DFT results

compound	symmetry	theory	result
rhombohedral MgZnSiGeO₆	R3, #146	rigid-ion Morse (force field)	elastic constant C44 63.47 GPa; highest zone-centre vibration of the computed cell 893.4 cm⁻¹; energy of mixing from MgZnGe2O6 and MgZnSi2O6 in the R3 structure 9.067 meV/atom; Poisson's ratio (Hill average) 0.304; longitudinal speed of sound in a polycrystal 7.976 km/s; transverse speed of sound in a polycrystal 4.232 km/s
tetragonal Li₄PbSe₂I₂	P4/mmm, #123	PET-OMat-S (machine-learned potential)	elastic constant C44 8.08 GPa; Poisson's ratio (Hill average) 0.299